HfN6Ti4Zr in P-1, neutral Ti vacancy (V_Ti) (site 1 of 2), relative to the pure elements, supercell of 24 atoms
functional: PBEsol
remark: doubtful: it relaxed to a cell whose proportions differ from the given one's by over 8%
E_f: 3.84 eV

GeIrPd in P4/nmm, neutral Ge vacancy (V_Ge), relative to the pure elements, supercell of 24 atoms
functional: r2SCAN
remark: doubtful: the cell's symmetry or starting geometry may have kept it from a lower structure
E_f: 3.38 eV

Al3O6Y in R3, neutral Y vacancy (V_Y), relative to the pure elements, supercell of 40 atoms
functional: revPBE
remark: doubtful: it includes the strain energy of another functional's geometry
E_f: 11.79 eV

δ-molybdenum mononitride in P6_3mc, neutral O in an interstitial position (O_i), 32-atom host supercell, N-rich regime
functional: PBEsol
E_f: 4.37 eV

ordered Sn0.75Ge0.25Te in R3m, neutral O in an interstitial position (O_i), relative to the pure elements, supercell of 32 atoms
functional: PBE
E_f: -0.51 eV

As2BGa in R3m, neutral Ga-on-As antisite defect (Ga_As) (next to 1 B), relative to the pure elements, supercell of 28 atoms
functional: PBE
E_f: 1.46 eV

Ge4Si7Sn in P1, neutral Sn-on-Si antisite defect (Sn_Si) (site 1 of 7), relative to the pure elements, supercell of 24 atoms
functional: PET-OMAD-S (machine-learned potential)
E_f: 0.45 eV

ordered W0.5Mo0.5Se1.5Te0.5 in P3m1, neutral W vacancy (V_W), relative to the pure elements, supercell of 24 atoms
functional: PBE+D3(BJ)
E_f: 4.75 eV

Heusler AlCrFe2, neutral Fe-on-Al antisite defect (Fe_Al), relative to the pure elements, supercell of 32 atoms
functional: PET-OMat-S (machine-learned potential)
E_f: 1.33 eV

A15 SnZr3, neutral Sn vacancy (V_Sn), 32-atom host supercell, Zr-rich regime
functional: r2SCAN+rVV10
remark: doubtful: it includes the strain energy of another functional's geometry
E_f: 2.83 eV

ordered Hf1.75Zr0.25CN in Fmm2, neutral C vacancy (V_C) (site 1 of 2), relative to the pure elements, supercell of 32 atoms
functional: PET-MAD-S 1.6 (machine-learned potential)
E_f: 2.33 eV

anatase-type zirconium(IV) oxide, neutral Zr vacancy (V_Zr), 30-atom host supercell, Zr-rich regime
functional: r2SCAN
remark: doubtful: it includes the strain energy of another functional's geometry
E_f: 18.63 eV

Al2As2GaP in P3m1, neutral Ga vacancy (V_Ga), relative to the pure elements, supercell of 24 atoms
functional: rev-vdW-DF2
remark: doubtful: it includes the strain energy of another functional's geometry
E_f: 3.31 eV

GaLaO6Sc2 in R3, neutral H in an interstitial position (H_i), relative to the pure elements, supercell of 40 atoms
functional: r2SCAN
remark: doubtful: it includes the strain energy of another functional's geometry
E_f: 2.71 eV

ordered Mg0.5Cd0.5SnO3 in R3, neutral Mg self-interstitial (Mg_i), relative to the pure elements, supercell of 40 atoms
functional: PBE
E_f: 0.32 eV

As2K4Zn in R-3m, neutral K vacancy (V_K) (9-fold site), relative to the pure elements, supercell of 28 atoms
functional: r2SCAN
remark: doubtful: it includes the strain energy of another functional's geometry
E_f: 1.92 eV